Computed values

(2×1)-reconstructed Si(100) with one H on every dimer atom after H→F exchange of 5.1 per nm², removal of one surface atom as SiF4(g), 1.18 nm² cell; rev-vdW-DF2//r²SCAN+rVV10 (remark: not checked against measurements; an upper bound); energy cost of removal at the easiest site found, with any ligands abstracted from the surface: 4.02 eV
stepped Ta(110) surface with a single Rh adatom at a close-packed step; transition-state theory on r²SCAN+rVV10 with PBEsol's prefactor (remark: this method missed its lab check on barriers; the program warned about an electronic state; the slab's magnetism may be an artefact); terrace site-to-site jump frequency per path at 25 °C: 30 s⁻¹; terrace site-to-site jump frequency per path at 100 °C: 4200 s⁻¹; terrace site-to-site jump frequency per path at 250 °C: 1.2e+06 s⁻¹; terrace site-to-site jump frequency per path at 400 °C: 2.8e+07 s⁻¹
bare W(110), reaction HfI4 → HfI4* (between the inhibitors) at a full inhibitor layer of pyridine (bound by pyridine → C5H4N* + ½ H2; 4.7 per nm²), less one molecule per cell,, 1.48 nm² cell; r²SCAN+rVV10 (remark: not checked against measurements; the inhibitors move aside, over an unknown barrier); reaction energy to the adsorbed products, relative to the separated reactants: -2.53 eV
AlN, point defect C_Al, charge +2, spin 1/2, about Cs symmetry, nucleus: Al with 4 N at 1.88 to 1.90 Å, 3.37 Å from the atom with the most spin; r²SCAN on HSE06 geometries; ²⁷Al quadrupolar coupling constant: 1.78 MHz; net spin within the atom's Voronoi cell: -0.001 electrons
MgO, point defect C_O, charge +3, spin 1/2, about Cs symmetry, nucleus: Mg with 6 O at 1.99 to 2.15 Å and 1 C at 2.40 Å, 2.4 Å from the atom with the most spin; HSE06 hybrid DFT (remark: this charge is never the stable one); CQ(²⁵Mg): 1.70 MHz; quadrupole asymmetry parameter: 0.65; net spin within the atom's Voronoi cell: 0.003 electrons
O at the coincidence interface of Rh(111) with O-terminated α-quartz SiO2(0001), one solute atom per 0.81 nm², matched at 13:4 surface cells, rotated by 13.9°, SiO2 strained by -1.5% and -1.5%; r2SCAN meta-GGA (remark: not checked against measurements; an idealized interface, with no sites tried inside the SiO2); lowest segregation energy, referenced to an interstitial site in bulk Rh (negative values favour segregation): -2.04 eV
gaseous ReS, name: rhenium monosulfide; PBE0-D3(BJ)//ωB97X-D3(BJ) (remark: not checked against measurements; includes a large, rough spin-orbit shift; a ground state's spin is unsure); vertical first electron affinity: 1.90 eV; adiabatic EA: 1.90 eV
Br-loss channel forming SbFBr⁻ in DEA to gaseous SbFBr₂; PBE0-D3(BJ)//ωB97X-D3(BJ) (remark: not checked against measurements; a ground state's spin is unsure); thermochemical onset at 0 K: 1.28 eV
amorphous indium zinc oxide with an atomic In:Zn ratio of 5:1, O atom (neighbours In at 2.08 Å (which has 5 O), In at 2.12 Å (5 O), In at 2.24 Å (6 O), In at 2.27 Å (6 O); 3.43 Å from the defect) at an O vacancy (charge +2; the missing O was bonded to 4 In; nearest metals In at 2.3 Å, In at 2.5 Å, In at 2.6 Å, In at 2.7 Å and Zn at 3.2 Å); r2SCAN meta-GGA (remark: such values missed their lab check; a learned potential made the glass); ¹⁷O quadrupolar coupling constant C_Q: 3.76 MHz; η (EFG): 0.80
O-site vacancy in amorphous quaternary In–Ga–Zn–O, In:Ga:Zn = 2:1:2, 161-atom sample no. 7; HSE06 (relaxed in HSE06) + transition-state theory with r²SCAN prefactors (remark: a learned potential made the glass; not checked against measurements; the highest saddle's energy is only estimated); log10 diffusion coefficient (cm²/s) of the defect with charge +2 at T = 100 °C: -19.0; log10 diffusion coefficient (cm²/s) of the defect with charge +2 at T = 200 °C: -15.1; log10 diffusion coefficient (cm²/s) of the defect with charge +2 at T = 300 °C: -12.6; log10 diffusion coefficient (cm²/s) of the defect with charge +2 at T = 400 °C: -10.9
hexagonal Ti [P6₃/mmc], N interstitial migration, in the fastest direction, along [001]; r²SCAN+rVV10 + harmonic transition-state theory on rescaled r²SCAN geometries and vibrations (remark: the same calculation in r2SCAN missed its lab check on diffusivities); common logarithm of the diffusion constant in m² s⁻¹ at 100 °C: -39.7; common logarithm of the diffusion constant in m² s⁻¹ at 400 °C: -24.6; common logarithm of the diffusion constant in m² s⁻¹ at 800 °C: -17.6; diffusion Ea (local Arrhenius slope, 400 °C): 2.51 eV; common logarithm of the diffusion frequency factor D₀ in m²/s at 400 °C: -5.9
β-Si3N4(0001) with 6.0 OH and 6.0 NH per nm², carrying the product of O-H* + MoOF4 → O-MoOF3* + HF, H2 adsorbed, 1.50 nm² cell, gas at 10 Pa; transition-state theory on HSE06-D3(BJ)//r²SCAN+rVV10 (remark: not checked against measurements; the precursor's own reaction is doubtful; the slab has a lower form); log10 of the fractional coverage of physisorbed or chemisorbed intact molecules in equilibrium with the gas at 250 °C, not counting reactions: -7.9
monoclinic InGaZnO₄ [P2/m], Fᵢ–Hᵢ center, Ga and Zn ordered in rows, charge +1, spin 1/2, about C1 symmetry, nucleus: O with 2 Ga at 1.81 to 2.07 Å and 1 Zn at 2.02 Å, 2.25 Å from the atom with the most spin; HSE06 hybrid DFT (remark: a lower, rearranged state exists); l = 1 component of the spin population in the atom's PAW sphere: 0.317 electrons
thermal ALD of RuSi on Ru/Si-terminated CsCl-type RuSi(110) from Ru(dmbd)(CO)3, then SiHCl3, then H2, doses: 10 Pa for 2 s then 100 Pa for 10 s then 100 Pa for 10 s, with 5 s purges, dmbd: 2,3-dimethylbutadiene; a mean-field microkinetic model on optB88-vdW//rev-vdW-DF2 (worse than guessing on published processes) (remark: this model missed its lab check; growth from the precursor alone may be false; the model has no sink for the precursor's carbon, so any that stays limits growth; some by-products' volatility is assumed; no growth of RuSi, with solid C favoured; that may be false, as this functional puts deposition too far uphill); net Ru deposition per ALD cycle at 200 °C: 0.00 atoms/nm²; net Si deposition per ALD cycle at 200 °C: 0.00 atoms/nm²
amorphous indium gallium oxide with an atomic In:Ga ratio of 3:1, O atom (bonded to 2 In and 1 Ga at 1.80 to 2.10 Å), defect-free, quenched sample 2; r2SCAN meta-GGA (remark: such values missed their lab check; a learned potential made the glass); ¹⁷O quadrupolar coupling constant C_Q: 5.04 MHz; η (EFG): 0.76
amorphous indium zinc oxide with an atomic In:Zn ratio of 2:1, O atom (bonded to 3 In and 1 Zn; 3.26 Å from the defect) at an O vacancy holding one H (charge +1; as H on metal; the missing O was bonded to 3 In; nearest metals In at 2.0 Å, In at 2.1 Å, In at 2.8 Å, In at 3.3 Å and In at 3.7 Å); r2SCAN meta-GGA (remark: not checked against measurements; a learned potential made the glass; without the cell's charged background, about 0.2 eV higher per unit of positive charge; with the core hole its sign may differ); initial-state contribution to the O 1s binding energy shift from the average over O atoms in the defect-free film: 0.38 eV; initial-state chemical shift of the O 1s XPS binding energy from the same atom's defect-free value: 0.13 eV
substrate-free HfO₂ film 8 cation layers thick, cut parallel to the (1̄01) plane of the monoclinic P21/c crystal, with 1 H2O taken up on each face per 35 Å² cell; PBEsol on r²SCAN+rVV10 geometries (remark: the same calculation in r2SCAN+rVV10 missed its lab check); specific surface energy (mean of both faces, relative to the crystal and free H2O at 0 K): 0.7 J m-2; average adsorption energy E_ads per H₂O molecule, referenced to the clean slab (negative if favourable): -1.760 eV
clean GaN(000-1)-2×2 with Ga adatoms, reaction NH3(g) → NH2* + H* (dissociative adsorption; NH2 goes to the Ga adatom and H to the N rest atom) at an adatom and the nearest rest atom (bare Ga and bare N), 1.05 nm² cell; r²SCAN+rVV10 (remark: this method missed its lab check on barriers); surface reaction barrier from the adsorbed reactant, E_act: 0.22 eV; TS energy vs. separated reactants: -1.25 eV; ΔE‡_rev: 1.59 eV
wurtzite-structure AlN with 8.33% of its cation sites occupied by La, (0001) film at +3% biaxial strain, one quasi-random Al44La4N48 cell, lowest unconstrained path found for polarization reversal in 48 formula units; HSE06 on r²SCAN+rVV10 geometries (remark: not checked against measurements); ΔEsw (switching barrier): 51.8 meV per formula unit
interstitial H near the interface of amorphous HfO2 on amorphous InGaZn4O7, 4.7 Å into the amorphous HfO2 from interface 1, bonded to 1 O at charge +1, bonded to 3 Hf at charge -1; HSE06 hybrid DFT (remark: one site in one model; one charge is only metastable; this method missed its lab check; includes rebonding); energy of the vertical 0 → +1 charge transition level measured from the valence band edge of amorphous InGaZn₄O₇: 0.64 eV; relaxation energy after the vertical transition from charge 0 to +1: 6.09 eV; mass-weighted structural difference between the equilibrium geometries in charge states +1 and 0: 17.7 amu^½ Å
gaseous BeH2, name: beryllium dihydride; ωB97X-D3(BJ); harm. freq. (mode 1/4, ascending): 717 cm^-1; harm. freq. (mode 2/4, ascending): 717 cm^-1; harm. freq. (mode 3/4, ascending): 2022 cm^-1; harm. freq. (mode 4/4, ascending): 2235 cm^-1
atomic chlorine adsorbed on the clean (100) facet of Ni, coverage 1.04 per nm²; RPBE; shortest adsorbate–surface Cl–Ni distance: 2.41 Å
CH₃CHC adsorbed on the nitrogen-terminated (101̄1) face of epsilon-phase TaN; rev-vdW-DF2; q_ads (Bader): -1.07 e; change in work function due to adsorption of one adsorbate per 1.12 nm²: -0.10 eV; highest harmonic vibrational frequency of the adsorbate: 3006 cm^-1
single indium solute atom on a substitutional site 0.7 Å below the (101̄0) surface of ruthenium, In relaxes off the site; rev-vdW-DF2 (remark: this method missed its lab check on pure metals); ΔE_sub (In from InH₃(g) − 3/2 H₂(g), Ru to Ru(s)): -2.95 eV; energy of segregation from the corresponding site 4.6 Å deep to this site (negative if favorable): -1.98 eV
orthorhombic TiSi₂ [Fddd], isolated [010] wire in vacuum, 1.32 nm in diameter,, with a the shortest axis and c the longest, 81 atoms per repeat, as Ti27Si54; PBEsol on rescaled r²SCAN geometries (remark: this method missed its lab check on elements' work functions; partly reconstructed from the ideal cut); electron work function: 4.09 eV
SiBrI₃(ads) on NbSi₂(101̄2) with Si termination; rev-vdW-DF2 (remark: this method missed its lab check); adsorption energy ΔE_ads (exothermic negative): -0.89 eV; formation energy ΔEf with respect to gaseous HBr, SiH₄, HI and H₂: -3.63 eV
monoclinic ordered Ga₀.₁₂₅Al₀.₈₇₅N [Cm], point defect O_N, an ordered alloy, on the 4b site with 3 Al + 1 Ga neighbours at a mean 1.90 Å; r2SCAN meta-GGA (remark: this charge state isn't settled); oxygen Bader net charge at a total defect charge of +1: -1.69 e; oxygen Bader net charge at a total defect charge of -1: -1.80 e
gas-phase dissociative ionization e⁻ + GeF(dmamp) → Ge(dmamp)⁺ + F + 2 e⁻, dmamp: 1-dimethylamino-2-methyl-2-propoxo; PBE0-D3(BJ)//ωB97X-D3(BJ) (remark: not checked against measurements); thermochemical onset at 0 K: 10.74 eV
gaseous Ti(allyl)Cl3⁻, doublet, anion of: (allyl)trichlorotitanium; ωB97X-D3(BJ); ZPVE: 2.003 eV
non-crystalline SiO₂ carrying 4.1 Si-CH₃ moieties per nm², etch step (*O)3Si(CH3) + HF(g) + NH3(g) → (*O)2SiF(CH3) + *OH + NH3(g) (HF breaking the Si-O back bond, with NH3 as the proton's relay), at the Si that starts bonded to O at 1.61, O at 1.64, O at 1.66 and C at 1.84 Å, whose 1.66 Å bond breaks, 1.45 nm² cell; rev-vdW-DF2//r²SCAN+rVV10 (remark: r2SCAN+rVV10 missed its lab check on barriers; may include the release of crowding strain; one patch of a glass that a learned potential made; one site of one small amorphous model); E(TS) − E(adsorbed reactants): 0.34 eV; ETS (relative to separated reactants): -0.86 eV; backward barrier from the surface-bound products: 1.48 eV
sublimation 1/3 Al3(OMe)3Cl6(s) → AlCCl2H3O(g), molecular crystal, space group P21/c, 4 formula units per primitive cell; r²SCAN+rVV10//rev-vdW-DF2 (remark: the same calculation in rev-vdW-DF2 missed its lab check on differences between like compounds); E_sub (no ZPE or thermal corrections): 212.8 kJ mol⁻¹; molar sublimation enthalpy Δ_subH_m(298 K): 206.4 kJ mol⁻¹
gas-phase reaction HfF4(PH3) → HfF4 + PH3; a collision-limit estimate on ωB97M-V//PBE0-D3(BJ) (remark: not checked against measurements); log10 of an upper bound on the high-pressure rate constant in s⁻¹ at 200 °C: 12.1; log10 of an upper bound on the high-pressure rate constant in s⁻¹ at 300 °C: 12.9